Computed values

* tetragonal MgSn$_3$ intermetallic (space group I4/mmm, No. 139): r²SCAN resistivity times mean free path along worst axis 9.79 ×10⁻¹⁶ Ω m²
* CaIrSi (space group P4/nmm): r²SCAN resistivity times mean free path along worst axis 18.3 ×10⁻¹⁶ Ω m²
* monoclinic Mg$_3$Ag$_4$Ga$_2$ intermetallic (space group C2/m, No. 12): r²SCAN resistivity times mean free path along worst axis 14.6 ×10⁻¹⁶ Ω m²
* Ti6Sn2O (space group I4/mmm): r²SCAN resistivity times mean free path along worst axis 47.6 ×10⁻¹⁶ Ω m²